DFT results

the study of a defect (r²SCAN, against HSE06's band edges) predicts that rhodium at the tin position in scrutinyite-type SnO2 has a defect formation energy E_f (EF at midgap, most favorable chemical potentials) of 0.79 eV.

the study of a defect (r²SCAN+rVV10, against HSE06's band edges) predicts that an interstitial hydrogen atom in matlockite-type SrClF in P4/nmm has a defect formation energy E_f (EF at midgap, most favorable chemical potentials) of 2.53 eV.

the study of a defect (r²SCAN+rVV10, against HSE06's band edges) predicts that antimony at the selenium position in 2H-WSe2 in P63/mmc has a defect formation energy E_f (EF at midgap, most favorable chemical potentials) of 0.92 eV.

the study of a defect (r²SCAN, against HSE06's band edges) predicts that chromium at the silicon position in 3C-SiC has a defect formation energy E_f (EF at midgap, most favorable chemical potentials) of 1.81 eV.